DFT results

When antisite Sb on the In sublattice (Sb_In) in InAlSb2 in I-42d is calculated with DD-RSH-CAM (remark: further charges may be stable), the transition level ε(2+/+) measured from the VBM is 0.37 eV.
We ran r2SCAN with HSE06 band edges on the Nb self-interstitial (Nb_i) in Sr2NbN3 in C2/c and found that its transition level ε(5+/3+) measured from the VBM is 1.34 eV, its transition level ε(5+/3+) measured down from the CBM is 2.02 eV, its transition level ε(3+/2+) measured from the VBM is 1.60 eV, its transition level ε(3+/2+) measured down from the CBM is 1.75 eV, its transition level ε(2+/+) measured from the VBM is 2.00 eV and its transition level ε(2+/+) measured down from the CBM is 1.36 eV.
When a Re substitutional on Si (Re_Si) in α-Si3N4 (6c (0.08, 0.51, 0)) is calculated with r2SCAN with HSE06 band edges, the transition level ε(3+/2+) measured from the VBM is 0.05 eV, the transition level ε(3+/2+) measured down from the CBM is 6.08 eV, the transition level ε(2+/+) measured from the VBM is 0.79 eV, the transition level ε(2+/+) measured down from the CBM is 5.34 eV, the transition level ε(+/0) measured from the VBM is 2.65 eV and the transition level ε(+/0) measured down from the CBM is 3.48 eV.
We ran r2SCAN with HSE06 band edges on interstitial Ru (Ru_i) in cubic Sc2O3 (remark: further charges may be stable) and found that its transition level ε(4+/3+) measured from the VBM is 0.65 eV.
When a vanadium substitutional on Mg in MgB2C2 in Cmce (Wyckoff 8d, x = 0.15, y = 0, z = 0) is calculated with hybrid DFT (HSE06), the transition level ε(+/0) measured from the VBM is 0.22 eV, the transition level ε(+/0) measured down from the CBM is 1.67 eV, the transition level ε(0/-) measured from the VBM is 1.87 eV and the transition level ε(0/-) measured down from the CBM is 0.02 eV.
We ran hybrid DFT (HSE06) on In vacancy in Ag2InGaS4 in I-4 and found that its transition level ε(-/3-) measured from the VBM is 1.44 eV and its transition level ε(-/3-) measured down from the CBM is 0.39 eV.
When a Nb substitutional on Hf (Nb_Hf) in Cu2HfSe3 in C2/m is calculated with DD-RSH-CAM, the transition level ε(+/0) measured from the VBM is 0.45 eV, the transition level ε(+/0) measured down from the CBM is 1.01 eV, the transition level ε(0/-) measured from the VBM is 1.40 eV and the transition level ε(0/-) measured down from the CBM is 0.07 eV.
We ran hybrid DFT (HSE06) on the Y self-interstitial (Y_i) in Y3Au3Bi4 in I-43d and found that its transition level ε(3+/2+) measured from the VBM is 0.52 eV and its transition level ε(3+/2+) measured down from the CBM is 0.23 eV.
We ran hybrid DFT (HSE06) on a complex of substitutional B and substitutional Al (B_Si–Al_Si) in diamond cubic Si and found that its transition level ε(-/2-) measured from the VBM is 0.43 eV and its transition level ε(-/2-) measured down from the CBM is 0.72 eV.
When a Sb substitutional on W (Sb_W) in 2H-WS2 is calculated with r2SCAN+rVV10 with HSE06 band edges (remark: further charges may be stable), the transition level ε(0/-) measured from the VBM is 0.34 eV, the transition level ε(0/-) measured down from the CBM is 1.23 eV, the transition level ε(-/2-) measured from the VBM is 1.49 eV and the transition level ε(-/2-) measured down from the CBM is 0.09 eV.
We ran hybrid DFT (HSE06) on a Si substitutional on Al (Si_Al) in BaGaAlTe4 in P4/nbm and found that its transition level ε(+/0) measured from the VBM is 1.56 eV and its transition level ε(+/0) measured down from the CBM is 0.11 eV.
When a Re substitutional on B (Re_B) in h-BN is calculated with r2SCAN+rVV10 with HSE06 band edges, the transition level ε(-/2-) measured from the VBM is 5.10 eV, the transition level ε(-/2-) measured down from the CBM is 0.42 eV, the transition level ε(2-/3-) measured from the VBM is 5.35 eV and the transition level ε(2-/3-) measured down from the CBM is 0.17 eV.
We ran DD-RSH-CAM on Si on V's site in TaVO5 in P21/c (site 4e at 0.15 0.74 0.56) (remark: further charges may be stable) and found that its transition level ε(+/0) measured from the VBM is 1.66 eV and its transition level ε(+/0) measured down from the CBM is 3.48 eV.
We ran DD-RSH-CAM on the Te vacancy (V_Te) in SrLaSbTe in R3m (remark: further charges may be stable) and found that its transition level ε(2+/+) measured from the VBM is 0.65 eV and its transition level ε(2+/+) measured down from the CBM is 0.28 eV.
We ran hybrid DFT (HSE06) on the Se self-interstitial (Se_i) in SiAs4Se8 in F-43m (remark: further charges may be stable) and found that its transition level ε(4+/2+) measured from the VBM is 0.03 eV, its transition level ε(4+/2+) measured down from the CBM is 1.00 eV, its transition level ε(2+/0) measured from the VBM is 0.34 eV and its transition level ε(2+/0) measured down from the CBM is 0.69 eV.
We ran DD-RSH-CAM on antisite Bi on the N sublattice (Bi_N) in antiperovskite Sr3BiN and found that its transition level ε(+/0) measured from the VBM is 0.09 eV and its transition level ε(+/0) measured down from the CBM is 0.87 eV.
We ran r2SCAN with HSE06 band edges on Dy on V's site in V2O3(SeO4)2 in C2/c (remark: 4f levels left out) and found that its transition level ε(2+/+) measured from the VBM is 0.34 eV and its transition level ε(2+/+) measured down from the CBM is 3.40 eV.
When the P vacancy (V_P) in skutterudite IrP3 is calculated with DD-RSH-CAM, the transition level ε(0/-) measured from the VBM is 0.00 eV, the transition level ε(0/-) measured down from the CBM is 0.51 eV, the transition level ε(-/2-) measured from the VBM is 0.18 eV and the transition level ε(-/2-) measured down from the CBM is 0.33 eV.
We ran r2SCAN with HSE06 band edges on Ti on Nb's site in NbO(AsO4) in P4/n (remark: further charges may be stable) and found that its transition level ε(0/-) measured from the VBM is 1.43 eV and its transition level ε(0/-) measured down from the CBM is 3.41 eV.
We ran DFT (r2SCAN) on a Cl substitutional on N (Cl_N) in amorphous Si–N–O (36.4 at.% Si, 18.2 at.% N and 45.5 at.% O) (average over sites) (remark: the same calculation in HSE06 failed its lab check in oxides; a learned potential made the glass) and found that its transition level ε(2+/+) measured from the VBM is 1.02 eV, its transition level ε(+/0) measured from the VBM is 0.56 eV, its transition level ε(0/-) measured from the VBM is 3.76 eV and its transition level ε(2+/0) measured from the VBM is 0.79 eV.
When O vacancy in SrZr4(PO4)6 in R-3 (site 18f at 0.0 0.18 0.09) is calculated with r2SCAN with HSE06 band edges, the transition level ε(-/2-) measured from the VBM is 6.31 eV and the transition level ε(-/2-) measured down from the CBM is 0.11 eV.
When Hf on Al's site next to a vacancy of O in θ-Al2O3 in C2/m is calculated with DFT (r2SCAN), the transition level ε(+/0) measured from the VBM is 3.62 eV and the transition level ε(0/-) measured from the VBM is 4.89 eV.
We ran r2SCAN with HSE06 band edges on a S substitutional on P (S_P) in Ba3(BO3)P in P63/mmc (remark: further charges may be stable) and found that its transition level ε(+/0) measured from the VBM is 2.21 eV.
We ran hybrid DFT (HSE06) on Sn on Mg's site in Cu2MgSnSe4 in I-4 (remark: further charges may be stable) and found that its transition level ε(2+/+) measured from the VBM is 0.51 eV, its transition level ε(2+/+) measured down from the CBM is 0.46 eV, its transition level ε(+/0) measured from the VBM is 0.75 eV and its transition level ε(+/0) measured down from the CBM is 0.22 eV.